monoclinic In2B2N2SbAs [#8]; DFT (r2SCAN); ΔHf: -0.02 eV atom⁻¹
Y2Se2Te [Immm]; r²SCAN+SOC (remark: doubtful: it includes the strain energy of another functional's geometry); ΔHf: -2.03 eV atom⁻¹
RbCuS [Cmcm]; r²SCAN+D4; ΔHf: -0.84 eV atom⁻¹
orthorhombic NbSi [#62]; MACE-MPA-0 (machine-learned potential); ΔHf: -0.57 eV atom⁻¹
cubic RbK2Bi [#225]; PET-OMAD-S (machine-learned potential); ΔHf: -0.37 eV atom⁻¹
ScAsS2 [P1]; DFT (r2SCAN); ΔHf: -1.39 eV atom⁻¹
monoclinic ordered Mg0.5Cd0.5Te0.25S0.75 [#8]; hybrid DFT (HSE06); ΔHf: -1.05 eV atom⁻¹
tetragonal TiMnRu2 [#123]; MACE-MPA-0 (machine-learned potential); ΔHf: -0.39 eV atom⁻¹